First-principles data

Task: estimate the r2SCAN result for Ga3NPSb [P3m1] (at 4 GPa).
Answer: volume per atom 18.9 Å^3/atom

Q: What does SevenNet-l3i5 (machine-learned potential) give for CrNb₅ [Cmmm] ((010) in-plane biaxial strain of -1.2%)?
A: The volume per atom is 17.3 Å^3/atom.

Task: estimate the SevenNet-l3i5 (machine-learned potential) result for Zn₆Cu₂Ag₂LuLa [Imm2] ((010) in-plane biaxial strain of -1.6%).
Answer: volume per atom 17.6 Å^3/atom

Q: What does PBEsol give for SrCd₂As₂ [P-3m1]?
A: The volume per atom is 25.0 Å^3/atom.

Task: estimate the LDA result for Sn₂Si₃Ge₃ [Pm] (+2% [001] uniaxial strain).
Answer: volume per atom 24.3 Å^3/atom

Q: What does r²SCAN+SOC give for AlWSe₄ [Cmmm]?
A: The volume per atom is 22.5 Å^3/atom.

Q: What does r2SCAN give for AuRbClF₂ [C2/m]?
A: The volume per atom is 24.1 Å^3/atom.

Task: estimate the HSE06 result for Al₄Pt₂MoTa [Pmmm].
Answer: volume per atom 15.2 Å^3/atom